InAgO in F-43m was studied in DFT-PBE, where its lowest optical phonon at the zone centre (negative if imaginary) equals 94.45 cm⁻¹.

hcp Fe was studied in DFT-PBEsol, where its lowest optical phonon at the zone centre (negative if imaginary) equals 246.4 cm⁻¹.